Calculated properties

At the vdW-DF-cx level, monoclinic Hg$_{3}$SeS$_{2}$ (C2, No. 5) shows an average volume per atom of 24.1 Å3/atom. According to r²SCAN, from the Fermi surface, orthorhombic MgAg$_{3}$Sn (Cmcm, No. 63) has an average plasma frequency of 6.09 eV. According to r²SCAN, trigonal Rb$_{2}$AgCrCl$_{6}$ (P$\bar{3}$m1, No. 164) has a highest zone-centre vibrational wavenumber excluding the longitudinal-optical (LO) shift of 314 cm-1, a fraction of the total IR intensity in the strongest line of 42 %, a band strength A of the most intense infrared absorption of 444 km/mol per formula unit, a ΣI_IR/V (all modes) of 3.76 km/mol per Å³ and a wavenumber of the most intense infrared absorption band of 306 cm-1. At the r²SCAN level, rhombohedral Hf$_{2}$CuAl$_{3}$ (R$\bar{3}$m, No. 166) shows a formation energy of -0.50 eV atom⁻¹. According to DD-RSH-CAM with spin-orbit coupling, monoclinic SrBi$_{2}$O$_{4}$ (C2/m, No. 12) has a calculated bandgap difference (lowest direct − fundamental, DD-RSH-CAM) of 0.15 eV. At the r²SCAN level, cubic Ga$_{8}$SbAs$_{7}$ (F$\bar{4}$3m, No. 216) shows a max. principal κ$_{L}$ (300 K, BTE, r2SCAN) of 28.13 W/(m·K). According to Boltzmann equation in r²SCAN+U, rhombohedral barium manganate(V) (R$\bar{3}$m, No. 166) has a coherence fraction κ$_{C}$/κ$_{L}$ at 300 K (r2SCAN+U, BTE) of 32.00 % and a mean fractional linewidth ⟨Γ/ω⟩ at T = 300 K from the r2SCAN+U phonon Boltzmann equation of 7.20 %. At the r²SCAN level, LiHfON (P4/mmm) shows a rigidity modulus of 164 GPa and a modulus of elasticity in tension of 393 GPa. At the r²SCAN level, spinel cadmium indate (Fd$\bar{3}$m, No. 227) shows an aa component of the lattice thermal conductivity tensor at 300 K (BTE with r2SCAN force constants) of 16.51 W/(m·K), a BTE-calculated b-direction phonon thermal conductivity κ$_{ph}$ at 300 K in r2SCAN of 16.51 W/(m·K), a lattice thermal conductivity along the c axis at 300 K (BTE, r2SCAN) of 16.51 W/(m·K), a mean free path above which phonons carry half of the heat at 300 K (Boltzmann transport, r²SCAN) of 165.3 nm, a mean κ$_{lat}$ at 300 K with no phonon–isotope scattering (r2SCAN phonon BTE) of 16.64 W/(m·K) and a relative weight of four-phonon processes in the scattering of heat-conducting phonons at 300 K (r2SCAN Boltzmann transport) of 5.0 %. According to r²SCAN, cubic HfPd$_{6}$Sn (Fm$\bar{3}$m, No. 225) has a magnetic moment of 0.00 Bohr magnetons per atom. According to DD-r²SCANH with spin-orbit coupling, orthorhombic perovskite strontium stannate (Pnma, No. 62) has a calculated E$_{g}$ of 4.73 eV. In the lab, it shows a band gap of 3.93 eV. At the the Bethe-Salpeter equation (on r²SCAN's bands) level, monoclinic Hf$_{2}$(PO$_{4}$)$_{2}$(SeO$_{4}$) (Pc, No. 7) shows a Bethe-Salpeter binding energy E$_{b}$ of the first singlet exciton of 1.252 eV, a ΔE$_{ST}$ of 444.1 meV and a splitting between the lowest singlet and the first non-dark singlet of 461 meV. At the r²SCAN level, the (100) surface of W2Mo3Si3 (Ibam) shows an E$_{vac}$ − E$_{F}$ of 4.35 eV. According to r²SCAN+U, monoclinic Gd$_{2}$MoO$_{6}$ has a calculated Kane energy E$_{P}$ of the lowest direct interband transition of 0.00 eV, a calculated energy of the absorption threshold above the fundamental gap of 0.48 eV, an optical birefringence at 589 nm of 0.133 and an index of refraction n for 589 nm light of 2.37. At the HSE06 level, TlGdSe2 (R-3m) shows a calculated smallest direct band-gap energy E$_{g}$,dir of 1.88 eV. According to r²SCAN, the (110) surface of Hf3Os (I-42m) has a surface energy γ of 1.87 J/m².